First-principles data

compound & space group & case & method & remark & theoretical VBM–CBM gap [eV] \\
\hline
rhombohedral LiRu$_3$Y$_2$ & R$\bar{3}$m & - & PBEsol+DMFT & - & 0.00 \\
cubic CsPbBr3 & Pm-3m & - & hybrid DFT (HSE06) & - & 2.31 \\
tetragonal CuPd$_2$Zr & I4/mmm & under biaxial strain of -1.5% in the (110) plane & DFT (r2SCAN) & - & 0.00 \\
PbSiAs2 & P3m1 & - & rVV10 & - & 0.00 \\
monoclinic CH$_7$N$_7$O$_4$ & Pc & - & B3LYP & - & 4.10 \\
SrAl2TiO6 & R32 & - & DFT (PBEsol) & - & 1.93 \\
orthorhombic As$_2$FeV & Pmc2$_1$ & - & DFT (PBEsol) & - & 0.00 \\
β-BO$_3$Yb & - & - & DFT (PBEsol) & 4f levels left out & 5.31 \\